{"formula": "Ga2O3 (amorphous)", "case": "Ga atom (bonded to 4 O; 3.36 Å from the defect) at interstitial H (charge -1; as H on metal; nearest metals Ga at 1.5 Å, Ga at 2.9 Å, Ga at 2.9 Å, Ga at 3.0 Å and Ga at 3.3 Å)", "xc": "r2SCAN meta-GGA", "remark": "not checked against measurements; a learned potential made the glass; usually not the lowest form at this charge; without the cell's charged background, about 0.2 eV higher per unit of positive charge; with the core hole its sign may differ", "initial-state Ga 1s core-level binding energy shift relative to the Ga average in the defect-free film [eV]": 0.12, "initial-state Ga 1s core-level shift (CLS) from the same atom's binding energy in the pristine structure [eV]": -0.07}
{"formula": "a-InGaZnO4 model prepared by cooling at 270 K/ps", "case": "Ga atom (bonded to 5 O; 3.55 Å from the defect) at an O vacancy holding two H (charge +2; as one H on metal and a hydroxyl; the missing O was bonded to 1 In, 1 Ga and 2 Zn; nearest metals Ga at 1.8 Å, In at 2.1 Å, Zn at 2.4 Å, Zn at 2.5 Å and In at 3.5 Å)", "xc": "r2SCAN meta-GGA", "remark": "not checked against measurements; a learned potential made the glass; without the cell's charged background, about 0.2 eV higher per unit of positive charge; with the core hole its sign may differ", "initial-state Ga 1s core-level binding energy shift relative to the Ga average in the defect-free film [eV]": 0.66, "initial-state Ga 1s core-level shift (CLS) from the same atom's binding energy in the pristine structure [eV]": 0.07}